crystal	symmetry	theory	remark	formation energy [eV per atom]
P2TeSe8	C2/m	r2SCAN+D3(BJ)	doubtful: it relaxed to a cell whose proportions differ from the given one's by over 8%	0.05
Nb6ZrC2N5	Imm2	r²SCAN	-	-1.11